Sr₂TiSnO₆ (space group I4/m) / LDA (remark: doubtful: it includes the strain energy of another functional's geometry) / SrTiO₃–SrSnO₃ mixing energy (I4/mcm endmembers as reference): 4.210 meV per atom